Simulation summary

rhombohedral Zn$_{5}$SSe$_{2}$Te$_{2}$ (R3m) by TASK → calculated band-gap energy 1.84 eV
tetragonal CaCuPtSi$_{2}$ (I-4m2) by HSEsol → calculated band-gap energy 0.00 eV
tetragonal Zn$_{5}$In$_{2}$S$_{8}$ (I-4m2) by r2SCAN0 → calculated band-gap energy 3.59 eV; vs lab value: Zn5In2S8 (hexagonal): band gap 2.84 eV
cubic BaSrZnAg (F-43m) by HISS → calculated band-gap energy 0.00 eV
orthorhombic MgIrZn (Amm2) by HISS → calculated band-gap energy 0.00 eV
Ga5Al3P8 (R3m) by HLE16 → calculated band-gap energy 2.45 eV
Y2FeZnC (P4/mmm) by r2SCAN → calculated band-gap energy 0.00 eV
cubic ZrCu$_{2}$Ga (Fm-3m), -2.25% uniaxial strain along [111] by HISS+SOC → calculated band-gap energy 0.00 eV